Computed values

When the reaction HCOOH* → HCOO* + H* on Mo(321) precovered with 3.6 N(CH3)2 per nm² (1.11 nm² cell) is calculated with rev-vdW-DF2 (remark: this method missed its lab check on clean surfaces' barriers), the activation barrier from the adsorbed reactant is 0.49 eV, the reverse activation barrier from the separately adsorbed products is 1.92 eV and the energy of the transition state less that on the clean surface, both relative to the gas is 0.16 eV.